With r2SCAN, we obtain for the zinc interstitial (Zn_i) in hexagonal NiS an insertion voltage for a single Zn atom of -0.71 V, an effective volume of one added zinc atom of 17.9 Å³ and a change in total magnetization of the cell upon insertion of one Zn atom of 2 μ_B. With r2SCAN, we obtain for interstitial Zn in Fe7Ni5 (Cmmm) an insertion voltage for a single Zn atom of -1.65 V, an effective volume of one added zinc atom of 20.7 Å³ and a change in total magnetization of the cell upon insertion of one Zn atom of -0.28 μ_B. With r2SCAN, we obtain for interstitial Zn in MnGeN2 (Pna21) an insertion voltage for a single Zn atom of -2.52 V, an effective volume of one added zinc atom of 14.4 Å³ and a change in total magnetization of the cell upon insertion of one Zn atom of 2 μ_B. With r2SCAN, we obtain for the zinc interstitial (Zn_i) in Cu8Si (I4/mmm) (remark: with one Cu atom pushed out of its site) an insertion voltage for a single Zn atom of -1.09 V and an effective volume of one added zinc atom of 22.4 Å³. Calculations on the zinc interstitial (Zn_i) in A15 Nb3Te with r2SCAN yield an insertion voltage for a single Zn atom of -2.66 V, an effective volume of one added zinc atom of 27.4 Å³ and a change in total magnetization of the cell upon insertion of one Zn atom of 0.00 μ_B. Calculations on the zinc interstitial (Zn_i) in Y3TaN4 (Cmmm) with r2SCAN yield an insertion voltage for a single Zn atom of -2.69 V, an effective volume of one added zinc atom of 28.1 Å³ and a change in total magnetization of the cell upon insertion of one Zn atom of 0.00 μ_B. Calculations on the zinc interstitial (Zn_i) in Ba2LaO3 (Immm) with r2SCAN yield an insertion voltage for a single Zn atom of -1.52 V, an effective volume of one added zinc atom of 250.5 Å³ and a change in total magnetization of the cell upon insertion of one Zn atom of 3.94 μ_B. Calculations on the zinc interstitial (Zn_i) in IrB (P-6m2) with r2SCAN yield an insertion voltage for a single Zn atom of -1.08 V, an effective volume of one added zinc atom of 29.5 Å³ and a change in total magnetization of the cell upon insertion of one Zn atom of 0.00 μ_B. Calculations on the zinc interstitial (Zn_i) in Mo5B3 (I4/mcm) with r2SCAN (remark: with one B atom pushed out of its site) yield an insertion voltage for a single Zn atom of -1.58 V and an effective volume of one added zinc atom of 15.6 Å³. Calculations on the zinc interstitial (Zn_i) in HfZrN2 (R-3m) with r2SCAN (remark: with one N atom pushed out of its site) yield an insertion voltage for a single Zn atom of -3.90 V and an effective volume of one added zinc atom of 24.0 Å³. Calculations on interstitial Zn in TiIrO4 (Cmmm) with r2SCAN yield an insertion voltage for a single Zn atom of -0.13 V, an effective volume of one added zinc atom of 11.9 Å³ and a change in total magnetization of the cell upon insertion of one Zn atom of 1.29 μ_B.